Calculated properties

F on O's site in amorphous InGaZnO4 (cooled at 3 K/ps), at an O site originally bonded to Ga at 1.82 Å, Zn at 1.91 Å, In at 2.07 Å
functional: DFT-HSE06
remark: a learned potential made the glass; not checked against measurements; one site in one model; the ion has left its site, so it's more like an interstitial near a neutral vacancy; includes a lasting rearrangement of the glass
trap depth Ec − Et (+/−): -0.45 eV